Formula & Space group & Case & Functional & Remark & Result \\
\hline
tetragonal Al2Pd3Zn & P4/mmm, tetragonal & - & HSE06 & - & wavenumber of the lowest-lying optical phonon at the Brillouin zone centre (negative if imaginary) 86.85 1/cm \\
gray As & - & -3% uniaxial strain along [11-20] & r2SCAN+D3(BJ) & - & wavenumber of the lowest-lying optical phonon at the Brillouin zone centre (negative if imaginary) 187.7 1/cm \\
tetragonal ordered InAs0.8Sb0.2 & I-4m2, tetragonal & +2.4% uniaxial strain along [001], other dimensions held & SOGGA & - & wavenumber of the lowest-lying optical phonon at the Brillouin zone centre (negative if imaginary) 34.43 1/cm \\
trigonal VInBiF6 & P3, trigonal & - & r2SCAN & - & wavenumber of the lowest-lying optical phonon at the Brillouin zone centre (negative if imaginary) 72.97 1/cm \\
Ti3RhNi2 & P4/mmm & - & SevenNet-l3i5 (machine-learned potential) & - & wavenumber of the lowest-lying optical phonon at the Brillouin zone centre (negative if imaginary) 67.98 1/cm \\
orthorhombic In2Al2NP3 & Amm2, orthorhombic & - & r2SCAN & - & wavenumber of the lowest-lying optical phonon at the Brillouin zone centre (negative if imaginary) 56.06 1/cm \\
trigonal Si5C & P3m1, trigonal & - & PET-OMAD-S (machine-learned potential) & - & wavenumber of the lowest-lying optical phonon at the Brillouin zone centre (negative if imaginary) 93.88 1/cm \\
Na3F2Cl & P-3m1 & - & PBEsol & - & wavenumber of the lowest-lying optical phonon at the Brillouin zone centre (negative if imaginary) 105.4 1/cm; direction-averaged optical dielectric constant 2.199; orientationally averaged refractive index in the long-wavelength limit 1.483; birefringence Δn (n_e − n_o) -0.025 \\
2H delafossite AgAlO2 & - & - & r2SCAN & - & wavenumber of the lowest-lying optical phonon at the Brillouin zone centre (negative if imaginary) 47.58 1/cm; direction-averaged optical dielectric constant 5.311; orientationally averaged refractive index in the long-wavelength limit 2.304; birefringence Δn (n_e − n_o) -0.099 \\
tetragonal PdNi2In & P4/mmm, tetragonal & - & HSE06 & doubtful: it relaxed to a cell whose proportions differ from the given one's by over 8% & wavenumber of the lowest-lying optical phonon at the Brillouin zone centre (negative if imaginary) 106.6 1/cm \\
Al3GaN2As2 & Amm2 & - & r2SCAN & - & wavenumber of the lowest-lying optical phonon at the Brillouin zone centre (negative if imaginary) 82.30 1/cm \\
LaPtBiO6 & P312 & - & MACE-MPA-0 (machine-learned potential) & - & wavenumber of the lowest-lying optical phonon at the Brillouin zone centre (negative if imaginary) 89.20 1/cm \\
rhombohedral Sr2PtAu3 & R-3m, rhombohedral & - & HSE06 & - & wavenumber of the lowest-lying optical phonon at the Brillouin zone centre (negative if imaginary) 57.68 1/cm \\
rhombohedral TiNbCuAl3 & R3m, rhombohedral & - & PBEsol & - & wavenumber of the lowest-lying optical phonon at the Brillouin zone centre (negative if imaginary) 119.4 1/cm \\
pyrite-type PtSb2 & - & -2.25% biaxial strain in the (001) plane, other dimensions held & PBEsol & - & wavenumber of the lowest-lying optical phonon at the Brillouin zone centre (negative if imaginary) 74.37 1/cm \\
tetragonal Ti3VIn2 & P4/mmm, tetragonal & at 10 GPa & r2SCAN & - & wavenumber of the lowest-lying optical phonon at the Brillouin zone centre (negative if imaginary) 100.4 1/cm \\
rhombohedral ThOHI & R-3m, rhombohedral & - & vdW-DF2 & - & wavenumber of the lowest-lying optical phonon at the Brillouin zone centre (negative if imaginary) 43.89 1/cm \\
tetragonal YScCd & I4mm, tetragonal & - & PBEsol & - & wavenumber of the lowest-lying optical phonon at the Brillouin zone centre (negative if imaginary) 111.6 1/cm \\
Bi2Te3-type In2Te3 & R-3m, rhombohedral & +2.4% uniaxial strain along [0001] & rVV10 & - & wavenumber of the lowest-lying optical phonon at the Brillouin zone centre (negative if imaginary) -26.83 1/cm \\
monoclinic Rb2CP2 & C2/m, monoclinic & - & r2SCAN & - & wavenumber of the lowest-lying optical phonon at the Brillouin zone centre (negative if imaginary) 11.81 1/cm; direction-averaged optical dielectric constant 3.607; orientationally averaged refractive index in the long-wavelength limit 1.899 \\
Co5Pt & Cmmm & - & EAM (force field) & - & wavenumber of the lowest-lying optical phonon at the Brillouin zone centre (negative if imaginary) 128.4 1/cm \\
hexagonal Li5Ni & P-62m, hexagonal & - & PBEsol & - & wavenumber of the lowest-lying optical phonon at the Brillouin zone centre (negative if imaginary) 120.8 1/cm \\
monoclinic Na2LiAs9 & C2/m, monoclinic & - & PBEsol & - & wavenumber of the lowest-lying optical phonon at the Brillouin zone centre (negative if imaginary) -73.97 1/cm \\
trigonal InGa5P3Bi3 & P3m1, trigonal & - & MACE-MPA-0 (machine-learned potential) & - & wavenumber of the lowest-lying optical phonon at the Brillouin zone centre (negative if imaginary) 19.52 1/cm \\
trigonal RbCu3O2 & P-3m1, trigonal & - & MACE-MPA-0 (machine-learned potential) & - & wavenumber of the lowest-lying optical phonon at the Brillouin zone centre (negative if imaginary) 26.94 1/cm \\
orthorhombic PbSnTe2 & Pmmn, orthorhombic & - & r2SCAN & - & wavenumber of the lowest-lying optical phonon at the Brillouin zone centre (negative if imaginary) -43.37 1/cm \\
orthorhombic TaMoCN & Imm2, orthorhombic & - & PBEsol & - & wavenumber of the lowest-lying optical phonon at the Brillouin zone centre (negative if imaginary) 184.6 1/cm \\
orthorhombic Ge7C & Amm2, orthorhombic & +1.6% biaxial strain in the (001) plane, other dimensions held & PBEsol & - & wavenumber of the lowest-lying optical phonon at the Brillouin zone centre (negative if imaginary) 54.35 1/cm \\
cubic Mn2CoGa & F-43m, cubic & +0.8% biaxial strain in the (111) plane & PBEsol & doubtful & wavenumber of the lowest-lying optical phonon at the Brillouin zone centre (negative if imaginary) 216.4 1/cm \\
B3P2Sb & P-4m2 & - & PBEsol & - & wavenumber of the lowest-lying optical phonon at the Brillouin zone centre (negative if imaginary) 100.5 1/cm \\
NiAs-type PtSn & P63/mmc & - & HSEsol+SOC & - & wavenumber of the lowest-lying optical phonon at the Brillouin zone centre (negative if imaginary) 81.61 1/cm \\
Cd3ZnSe4 & Amm2 & - & r2SCAN & - & wavenumber of the lowest-lying optical phonon at the Brillouin zone centre (negative if imaginary) 34.13 1/cm \\